Compound & Symmetry & Case & Method & Remark & Result \\
\hline
AlB2-type tantalum diboride (10$\bar{1}$1) & - & film thickness 4.1 Å & HISS & doubtful: it includes the strain energy of another functional's geometry & surface formation energy 2.12 J m⁻² \\
NaMgAsO$_4$ & I$\bar{4}$ & germanium incorporated on the arsenic sublattice, substituted fraction x = 1/5 & r2SCAN & - & ΔE$_{sub}$ 1.87 eV \\